Q: What does r²SCAN give for an O atom (bonded to 4 In; 3.21 Å from the defect) at an O vacancy holding two H (charge +2; as one H on metal and a hydroxyl; the missing O was bonded to 4 In; nearest metals In at 2.2 Å, In at 2.2 Å, In at 2.2 Å, In at 2.7 Å and In at 3.8 Å) in amorphous InGaO_x (In/Ga = 3/1) (remark: such values missed their lab check; a learned potential made the glass)?
A: The quadrupole coupling C_Q of ¹⁷O is -1.90 MHz and the field-gradient asymmetry η is 0.22.

Task: estimate the r²SCAN result for an O atom (bonded to 1 In and 2 Ga at 1.80 to 2.16 Å) in amorphous InGaO_x (In/Ga = 2/1) (no defects, quench #5) (remark: such values missed their lab check; a learned potential made the glass).
Answer: quadrupole coupling C_Q of ¹⁷O 5.27 MHz and field-gradient asymmetry η 0.59

Q: What does r²SCAN give for an O atom (bonded to 1 Ga and 2 Zn; 2.95 Å from the defect) at an O vacancy (charge +2; the missing O was bonded to 2 Ga and 2 Zn; nearest metals Ga at 2.2 Å, Zn at 2.4 Å, Ga at 2.4 Å, Zn at 2.7 Å and Zn at 2.8 Å) in amorphous Ga-Zn oxide (Ga:Zn = 2:1) (remark: such values missed their lab check; a learned potential made the glass)?
A: The quadrupole coupling C_Q of ¹⁷O is 4.30 MHz and the field-gradient asymmetry η is 0.79.

Q: What does LAK on r²SCAN geometries give for an O atom (bonded to 2 In, 1 Ga and 1 Zn; 3.97 Å from the defect) at an O vacancy holding two H (charge +2; as one H on metal and a hydroxyl; the missing O was bonded to 2 In, 1 Ga and 1 Zn; nearest metals In at 2.2 Å, Zn at 2.2 Å, In at 2.3 Å, Ga at 2.3 Å and In at 3.4 Å) in amorphous mixed oxide of indium, gallium and zinc in the atomic proportions 5:1:3 (remark: such values missed their lab check; a learned potential made the glass)?
A: The quadrupole coupling C_Q of ¹⁷O is 3.10 MHz.

Q: What does HSE06 on r²SCAN geometries give for an O atom (bonded to 1 In and 2 Ga; to 2 In and 2 Ga without the defect; 2.60 Å from the defect) at an O vacancy holding two H (charge 0; as two H on metals; the missing O was bonded to 1 In, 1 Ga and 1 Zn; nearest metals Ga at 1.8 Å, Zn at 1.9 Å, In at 2.2 Å, Ga at 3.2 Å and Ga at 3.5 Å) in amorphous mixed oxide of indium, gallium and zinc in the atomic proportions 3:2:1 (remark: such values missed their lab check; a learned potential made the glass)?
A: The quadrupole coupling C_Q of ¹⁷O is 4.43 MHz.

Q: What does LAK on r²SCAN geometries give for an O atom (bonded to 5 Zn; 2.77 Å from the defect) at an O vacancy holding one H (charge +1; as H on metal; the missing O was bonded to 4 Zn; nearest metals Zn at 1.8 Å, Zn at 1.8 Å, Zn at 2.0 Å, Zn at 2.4 Å and Zn at 3.1 Å) in amorphous InZnO_x (In/Zn = 1/2) (remark: such values missed their lab check; a learned potential made the glass)?
A: The quadrupole coupling C_Q of ¹⁷O is -1.48 MHz.

Task: estimate the HSE06 on r²SCAN geometries result for an O atom (bonded to 1 In, 1 Ga and 1 Zn at 1.85 to 2.13 Å) in amorphous mixed oxide of indium, gallium and zinc in the atomic proportions 2:1:3 (no defects, quench #7) (remark: such values missed their lab check; a learned potential made the glass).
Answer: quadrupole coupling C_Q of ¹⁷O 5.57 MHz

Task: estimate the r²SCAN result for an O atom (bonded to 2 Ga and 1 Zn; 3.62 Å from the defect) at an O vacancy (charge 0; the missing O was bonded to 3 In; nearest metals In at 1.8 Å, In at 2.0 Å, In at 2.5 Å, Zn at 3.4 Å and Ga at 3.5 Å) in amorphous mixed oxide of indium, gallium and zinc in the atomic proportions 2:3:1 (remark: such values missed their lab check; a learned potential made the glass).
Answer: quadrupole coupling C_Q of ¹⁷O 5.03 MHz and field-gradient asymmetry η 0.52

Q: What does LAK on r²SCAN geometries give for an O atom (bonded to 3 Ga; 2.69 Å from the defect) at interstitial H (charge +1; as a hydroxyl; nearest metals Ga at 2.4 Å, In at 2.7 Å, Ga at 3.0 Å, Zn at 3.1 Å and Ga at 3.4 Å) in amorphous mixed oxide of indium, gallium and zinc in the atomic proportions 1:4:1 (remark: such values missed their lab check; a learned potential made the glass; the sign means little, as η is near 1)?
A: The quadrupole coupling C_Q of ¹⁷O is 5.52 MHz.

Q: What does r²SCAN give for an O atom (bonded to 4 In at 2.16 to 2.39 Å) in amorphous InZnO_x (In/Zn = 5/1) (no defects, quench #4) (remark: such values missed their lab check; a learned potential made the glass)?
A: The quadrupole coupling C_Q of ¹⁷O is 2.69 MHz and the field-gradient asymmetry η is 0.69.

Q: What does r²SCAN give for an O atom (bonded to 1 In and 3 Zn at 1.98 to 2.13 Å) (the higher in coupling of 2 such) in amorphous InZnO_x (In/Zn = 1/5) (no defects, quench #6) (remark: such values missed their lab check; a learned potential made the glass)?
A: The quadrupole coupling C_Q of ¹⁷O is 3.23 MHz and the field-gradient asymmetry η is 0.20.

Task: estimate the r²SCAN result for an O atom (bonded to 2 In and 1 Ga; 3.65 Å from the defect) at an O vacancy holding two H (charge +2; as one H on metal and a hydroxyl; the missing O was bonded to 2 In and 1 Ga; nearest metals Ga at 1.8 Å, In at 2.3 Å, In at 2.9 Å, In at 3.7 Å and Ga at 3.7 Å) in amorphous InGaO_x (In/Ga = 1/1) (remark: such values missed their lab check; a learned potential made the glass).
Answer: quadrupole coupling C_Q of ¹⁷O 5.09 MHz and field-gradient asymmetry η 0.69

Q: What does HSE06 on r²SCAN geometries give for an O atom (bonded to 4 In at 2.13 to 2.41 Å) (the lower in coupling of 2 such) in amorphous In-Zn oxide (In:Zn = 2:1) (defect-free, quenched sample 7) (remark: such values missed their lab check; a learned potential made the glass)?
A: The quadrupole coupling C_Q of ¹⁷O is 1.21 MHz.

Task: estimate the HSE06 on r²SCAN geometries result for an O atom (bonded to 1 In and 2 Ga; 3.34 Å from the defect) at an O vacancy holding one H (charge -1; as H on metal; the missing O was bonded to 2 In and 2 Zn; nearest metals In at 1.7 Å, In at 2.1 Å, Zn at 2.3 Å, Zn at 2.3 Å and In at 3.2 Å) in amorphous mixed oxide of indium, gallium and zinc in the atomic proportions 4:2:3 (remark: such values missed their lab check; a learned potential made the glass; metals trap two of the electrons, and in HSE06 such forms are almost never as stable as charge +1).
Answer: quadrupole coupling C_Q of ¹⁷O 5.16 MHz

Q: What does r²SCAN give for an O atom (bonded to 1 In, 1 Ga and 2 Zn; 3.27 Å from the defect) at an O vacancy (charge 0; the missing O was bonded to 3 In; nearest metals In at 1.7 Å, In at 2.1 Å, In at 2.5 Å, In at 3.1 Å and In at 3.1 Å) in amorphous mixed oxide of indium, gallium and zinc in the atomic proportions 4:1:1 (remark: such values missed their lab check; a learned potential made the glass; it may ionize in a larger cell)?
A: The quadrupole coupling C_Q of ¹⁷O is 2.12 MHz and the field-gradient asymmetry η is 0.74.

Q: What does r²SCAN give for an O atom (bonded to 1 In, 1 Ga and 1 Zn; 2.74 Å from the defect) (the lower in coupling of 2 such) at an O vacancy (charge +2; the missing O was bonded to 2 Ga and 1 Zn; nearest metals Ga at 2.0 Å, Zn at 2.2 Å, Ga at 2.2 Å, Ga at 2.9 Å and Ga at 2.9 Å) in amorphous mixed oxide of indium, gallium and zinc in the atomic proportions 1:3:2 (remark: such values missed their lab check; a learned potential made the glass)?
A: The quadrupole coupling C_Q of ¹⁷O is 5.51 MHz and the field-gradient asymmetry η is 0.28.

Task: estimate the r²SCAN result for an O atom (bonded to 2 In and 1 Ga at 1.84 to 2.17 Å) in amorphous InGaO_x (In/Ga = 1/5) (no defects, quench #5) (remark: such values missed their lab check; a learned potential made the glass).
Answer: quadrupole coupling C_Q of ¹⁷O -3.16 MHz and field-gradient asymmetry η 0.75

Q: What does r²SCAN give for an O atom (bonded to 2 Ga and 1 Zn at 1.83 to 1.95 Å) in amorphous GaZnO_x (Ga/Zn = 1/1) (no defects, quench #8) (remark: such values missed their lab check; a learned potential made the glass)?
A: The quadrupole coupling C_Q of ¹⁷O is 5.64 MHz and the field-gradient asymmetry η is 0.49.

Q: What does HSE06 on r²SCAN geometries give for an O atom (bonded to 3 Ga; 3.93 Å from the defect) at interstitial H (charge -1; as a hydroxyl; nearest metals Ga at 2.4 Å, Ga at 2.6 Å, Zn at 2.6 Å, Ga at 2.7 Å and Zn at 2.9 Å) in amorphous Ga-Zn oxide (Ga:Zn = 5:1) (remark: such values missed their lab check; a learned potential made the glass; metals trap two of the electrons; includes a lasting rearrangement of the glass)?
A: The quadrupole coupling C_Q of ¹⁷O is 2.34 MHz.

Q: What does r²SCAN give for an O atom (bonded to 2 Ga and 2 Zn; 3.30 Å from the defect) at an O vacancy (charge +2; the missing O was bonded to 1 In, 1 Ga and 2 Zn; nearest metals Zn at 2.2 Å, Zn at 2.4 Å, Ga at 2.5 Å, In at 2.6 Å and Ga at 3.5 Å) in non-crystalline InGaZnO4 (remark: such values missed their lab check; a learned potential made the glass)?
A: The quadrupole coupling C_Q of ¹⁷O is -4.50 MHz and the field-gradient asymmetry η is 0.80.

Q: What does HSE06 on r²SCAN geometries give for an O atom (bonded to 3 Ga; 3.81 Å from the defect) at an O vacancy (charge 0; the missing O was bonded to 3 Ga; nearest metals Ga at 1.4 Å, Ga at 1.7 Å, Ga at 2.5 Å, Ga at 3.3 Å and Ga at 3.4 Å) in non-crystalline Ga2O3 (remark: such values missed their lab check; a learned potential made the glass)?
A: The quadrupole coupling C_Q of ¹⁷O is 5.22 MHz.

Task: estimate the r²SCAN result for an O atom (bonded to 2 Ga and 1 Zn at 1.81 to 1.96 Å) in amorphous GaZnO_x (Ga/Zn = 1/2) (no defects, quench #3) (remark: such values missed their lab check; a learned potential made the glass).
Answer: quadrupole coupling C_Q of ¹⁷O 5.78 MHz and field-gradient asymmetry η 0.25

Q: What does r²SCAN give for an O atom (bonded to 2 In and 1 Ga; 3.43 Å from the defect) at an O vacancy holding one H (charge -1; as H on metal; the missing O was bonded to 1 In and 3 Zn; nearest metals Zn at 1.7 Å, Zn at 1.9 Å, In at 2.0 Å, Zn at 2.1 Å and Zn at 3.3 Å) in amorphous In-Ga-Zn oxide (In:Ga:Zn = 3:1:2) (remark: such values missed their lab check; a learned potential made the glass; it may ionize in a larger cell; metals trap two of the electrons, and in HSE06 such forms are almost never as stable as charge +1)?
A: The quadrupole coupling C_Q of ¹⁷O is 4.59 MHz and the field-gradient asymmetry η is 0.31.

Task: estimate the r²SCAN result for an O atom (bonded to 4 Zn; 2.41 Å from the defect) at interstitial H (charge -1; as a hydroxyl; nearest metals Zn at 2.4 Å, Zn at 2.4 Å, Zn at 2.7 Å, Zn at 2.8 Å and Zn at 2.9 Å) in amorphous InZnO_x (In/Zn = 1/3) (remark: such values missed their lab check; a learned potential made the glass; it may ionize in a larger cell; metals trap two of the electrons, and in HSE06 such forms are almost never as stable as charge +1; includes a lasting rearrangement of the glass).
Answer: quadrupole coupling C_Q of ¹⁷O -1.64 MHz and field-gradient asymmetry η 0.47

Task: estimate the HSE06 on r²SCAN geometries result for an O atom (bonded to 1 In, 1 Ga and 2 Zn; 3.75 Å from the defect) at interstitial H (charge -1; as H on metal; nearest metals Ga at 1.6 Å, Ga at 1.9 Å, Zn at 3.1 Å, In at 3.1 Å and Ga at 3.4 Å) in amorphous mixed oxide of indium, gallium and zinc in the atomic proportions 2:1:2 (remark: such values missed their lab check; a learned potential made the glass; usually not the lowest form at this charge; includes a lasting rearrangement of the glass).
Answer: quadrupole coupling C_Q of ¹⁷O -2.24 MHz

Q: What does LAK on r²SCAN geometries give for an O atom (bonded to 4 In; to 3 In without the defect; 3.74 Å from the defect) at interstitial H (charge +1; as a hydroxyl; nearest metals In at 2.4 Å, In at 2.6 Å, In at 2.7 Å, In at 2.9 Å and In at 3.0 Å) in non-crystalline In2O3 (remark: such values missed their lab check; a learned potential made the glass)?
A: The quadrupole coupling C_Q of ¹⁷O is -3.56 MHz.

Task: estimate the HSE06 on r²SCAN geometries result for an O atom (bonded to 1 In and 2 Ga; 2.62 Å from the defect) at an O vacancy (charge 0; the missing O was bonded to 3 Ga; nearest metals Ga at 1.5 Å, Ga at 1.5 Å, Ga at 2.4 Å, Ga at 3.0 Å and Ga at 3.0 Å) in amorphous InGaO_x (In/Ga = 1/2) (remark: such values missed their lab check; a learned potential made the glass).
Answer: quadrupole coupling C_Q of ¹⁷O 4.75 MHz